| formula | space group | method | B0 [GPa] | lab value |
|---|---|---|---|---|
| Al4P3N | Amm2 | DFT (LDA) | 100 | - |
| cassiterite (SnO2) | - | MACE-MPA-0 (machine-learned potential) | 174 | bulk modulus = 200 GPa (cassiterite, isothermal) |